DFT results

According to HSE06 on r²SCAN geometries, an In atom (bonded to 6 O; to 5 O without the defect; 2.53 Å from the defect) at interstitial H (charge -1; as a hydroxyl; nearest metals In at 2.5 Å, In at 2.5 Å, In at 2.6 Å, In at 2.8 Å and Ga at 3.0 Å) in indium gallium oxide (amorphous, 1 In per 1 Ga) (remark: such values missed their lab check, which had only other elements; a learned potential made the glass; metals trap two of the electrons, and in HSE06 such forms are almost never as stable as charge +1; includes a lasting rearrangement of the glass) has a ¹¹⁵In nuclear quadrupole coupling constant (C_Q) of 251 MHz. At the RPBE level, an adsorbed Co monomer on a pseudomorphic Ni double layer on Cu(100) (remark: not checked against measurements; the added element's arrangement is assumed) shows a lowest-barrier direction's hop activation energy of 0.742 eV and an activation barrier for atomic exchange between the adatom and the surface layer of 0.610 eV. According to r2SCAN, Cu substituting for Ru at the Σ5 (210)[001] symmetric tilt grain boundary in CsCl-type RuAl (one solute atom per 1.19 nm²) (remark: not checked against measurements; the host has moments that may be an artifact) has a Rice-Wang change in work of separation per solute atom, solute at its most stable site on either fracture surface (negative if embrittling) of -0.55 eV, a change in the Griffith work of interfacial separation due to the solute (most stable site on either fracture surface) of -0.07 J/m2 and an E<sub>seg</sub>^FS (substitutional in bulk RuAl → lowest-energy site on either fracture surface, negative = bound) of -0.50 eV. At the r2SCAN level, a Ga atom (neighbours O at 1.87, 1.89, 1.95 and 2.12 Å; H at 1.73 Å; nearest metal Zn at 2.69 Å; 1.73 Å from the defect) at an O vacancy holding one H (charge +1; as H on metal; the missing O was bonded to 2 Ga and 1 Zn; nearest metals Zn at 1.9 Å, Ga at 2.0 Å, Ga at 2.4 Å, Zn at 3.2 Å and Ga at 3.3 Å) in amorphous Ga-Zn oxide (Ga:Zn = 1:2) (remark: such values missed their lab check; a learned potential made the glass) shows a NQCC C_Q for Ga-71 of -24.8 MHz and an EFG asymmetry parameter η of 0.47. According to r²SCAN on r²SCAN+rVV10 geometries, a surface O atom (bonded to 3 Al, and to Nb of the adsorbate; level with the adsorbate-free surface's top heavy atom; one of 3 alike) beside intact adsorbed NbCl5 on clean α-Al<sub>2</sub>O<sub>3</sub>(0001) slab (coverage = 0.73/nm2) (remark: at best metastable, as a reacted form is lower) has a ground-state q<sub>Bader</sub>(O) of -1.53 e, a Q<sub>Bader</sub> of O (final state, incl. core-hole charge) of -0.93 e and a highest minus lowest initial-state O 1s core-level shift (CLS) among like atoms of 0.55 eV. According to r²SCAN+rVV10, a substrate-free film of 6 cation layers cut parallel to (0001) from a wurtzite-type ZnO crystal (P63mc) (OH⁻/H⁺ adsorbed on the positive/negative polar surface, 1 of each per 2×2 supercell of area 36 Å²) (remark: not checked against measurements) has an average bond distance in metal layer 1 counting from the positively polarised surface of 1.959 Å, an average bond distance in metal layer 2 counting from the positively polarised surface of 1.952 Å, an average bond distance in metal layer 3 counting from the positively polarised surface of 1.949 Å, an average bond distance in metal layer 4 counting from the positively polarised surface of 1.949 Å, an average bond distance in metal layer 5 counting from the positively polarised surface of 1.949 Å and an average bond distance in metal layer 6 counting from the positively polarised surface of 1.929 Å. According to harmonic transition-state theory on rev-vdW-DF2, Si<sub>2</sub>H<sub>6</sub>* → 2 SiH<sub>3</sub>* on Si-terminated NbSi<sub>2</sub>(10-12) with 7.8 CH<sub>3</sub>O/nm² preadsorbed (simulation cell of 1.53 nm² in the surface plane) (remark: this method missed its lab check on clean surfaces' barriers; the surface itself rearranges; an adsorbed state may be short-lived; it may split as it lands; the barrier may be too low, as DFT didn't follow the whole path) has a log10(k<sub>f</sub>/s⁻¹) at 200 °C of -20.1, a log10(k<sub>f</sub>/s⁻¹) at 300 °C of -14.7 and a log10(k<sub>f</sub>/s⁻¹) at 400 °C of -10.9. At the LAK on r²SCAN geometries level, an O atom (bonded to 3 In and 1 Zn; 3.42 Å from the defect) at an O vacancy (charge 0; the missing O was bonded to 3 In; nearest metals In at 1.6 Å, In at 1.7 Å, In at 2.0 Å and In at 3.8 Å) in indium zinc oxide (amorphous, 5 In per 1 Zn) (remark: such values missed their lab check; a learned potential made the glass) shows a nuclear quadrupole coupling constant C_Q of ¹⁷O of 2.01 MHz. According to RPBE//r²SCAN+rVV10, the etch reaction MnCl2(s) + CNCH3(g) → MnCl2(CNCH3)(g) of bulk crystalline MnCl<sub>2</sub> [R-3m] (remark: only r2SCAN+rVV10 has a lab check's verdict) has an overall reaction energy per removed atom of 0.09 eV. According to B3LYP-D4/C-PCM with no outer waters, [Sr(C<sub>2</sub>O<sub>4</sub>)(OH)(H<sub>2</sub>O)<sub>5</sub>]⁻ in aqueous solution (distorted dodecahedral, singlet, ligand bound by 2 carboxyl O; ligand, in any protonation state: oxalate) has a largest harmonic wavenumber of 3848 cm⁻¹. At the r²SCAN + T-matrix and Boltzmann transport level, bromine on the oxygen site (Br<sub>O</sub>) in indium gallium zinc oxide [R3m, no. 160] (direction-averaged, ordered crystal model, O site in a 1 Ga/3 Zn coordination shell, defect charge q = +1, phonon-electron scattering omitted) (remark: this method missed its lab check on dopants that give free carriers; the defect's scattering is probably a little low; the real, disordered material conducts heat much less well) shows a defect density required to reduce the lattice thermal conductivity by 10% at room temperature of 2.4e+19 cm^-3 and a defect density required to reduce the lattice thermal conductivity by 50% at room temperature of 7.9e+20 cm^-3. According to transition-state theory with Eckart tunneling on PW6B95-D3(BJ)//ωB97X-D3(BJ), the gas-phase protolysis Al(CH3)3 + PH3 → Al(CH3)2(PH2) + CH4 (remark: the same calculation in ωB97M-V missed its lab check on rates) has a base-10 logarithm of the limiting high-pressure rate constant k<sub>∞</sub> in cm³ molecule⁻¹ s⁻¹ at 100 °C of -24.5, a base-10 logarithm of the limiting high-pressure rate constant k<sub>∞</sub> in cm³ molecule⁻¹ s⁻¹ at 200 °C of -22.2, a base-10 logarithm of the limiting high-pressure rate constant k<sub>∞</sub> in cm³ molecule⁻¹ s⁻¹ at 300 °C of -20.6 and a base-10 logarithm of the limiting high-pressure rate constant k<sub>∞</sub> in cm³ molecule⁻¹ s⁻¹ at 400 °C of -19.4.